Calculated properties

Crystal, System, Theory, Remark, Result
tetragonal P42/nmc HfO2 with N occupying 3.12% of anion sites and compensating V_O on 1.56% of O sites, "lattice-matched to the (111) plane of the polar phase at -2% biaxial strain, in its own lowest-energy orientation, Hf32O61N2 supercell", r2SCAN+rVV10, "the tetragonal cell is distorted, and is tetragonal only on average", mean Bader charge of Hf 2.72 e; mean Bader charge of O -1.37 e; mean Bader charge of N -1.80 e
Pca2₁ Hf0.5Zr0.5O2 with an uncompensated oxygen-vacancy concentration of 3.12% of the O sublattice, "σ = 0, single SQS configuration, Hf16Zr16O62", r2SCAN+rVV10, -, mean Bader charge of Hf 2.71 e; mean Bader charge of Zr 2.55 e; mean Bader charge of O -1.36 e
"HfO2 in the antipolar orthorhombic phase, space group Pbca (No. 61)", "in-plane cell vectors of the polar phase's (001) plane scaled by +1% biaxial strain, own orientation of lowest energy", r2SCAN+rVV10, -, mean Bader charge of Hf 2.73 e; mean Bader charge of O -1.37 e
tetragonal P42/nmc phase of Hf0.25Zr0.75O2 with 4.69% of the O sublattice left vacant without charge compensation, "σ = 0, single SQS configuration, Zr24Hf8O61", r2SCAN+rVV10, -, mean Bader charge of Hf 2.73 e; mean Bader charge of Zr 2.55 e; mean Bader charge of O -1.36 e
tetragonal P42/nmc Hf0.5Zr0.5O2, "Hf16Zr16O64 SQS supercell, one configuration, matched to the polar phase's (111) plane at 0% biaxial strain, own lowest-energy orientation", r2SCAN+rVV10, -, mean Bader charge of Hf 2.74 e; mean Bader charge of Zr 2.70 e; mean Bader charge of O -1.36 e
Pca2₁ HfO2 with an uncompensated oxygen-vacancy concentration of 1.56% of the O sublattice, "lattice-matched to the (001) plane of the polar phase at -2% biaxial strain, in its own lowest-energy orientation, Hf32O63 supercell", r2SCAN+rVV10, -, mean Bader charge of Hf 2.69 e; mean Bader charge of O -1.37 e
rock salt AlN with Hf on 6.25% of the cation sites and compensating vacancies on 2.08% of the cation sites, "stress-free, one quasi-random Al44Hf3N48 cell", r2SCAN+rVV10, -, mean Bader charge of Hf 2.41 e; mean Bader charge of Al 2.54 e; mean Bader charge of N -2.48 e
tetragonal P42/nmc phase of Hf0.5Zr0.5O2 with 1.56% of the O sublattice left vacant without charge compensation, "Hf16Zr16O63 SQS supercell, one configuration, matched to the polar phase's (001) plane at -2% biaxial strain, own lowest-energy orientation", r2SCAN+rVV10, -, mean Bader charge of Hf 2.74 e; mean Bader charge of Zr 2.62 e; mean Bader charge of O -1.36 e
antipolar orthorhombic Pbca Hf0.75Zr0.25O2 with 3.12% uncompensated O vacancies on the O sites, "σ = 0, single SQS configuration, Hf24Zr8O62", r2SCAN+rVV10, -, mean Bader charge of Hf 2.70 e; mean Bader charge of Zr 2.46 e; mean Bader charge of O -1.36 e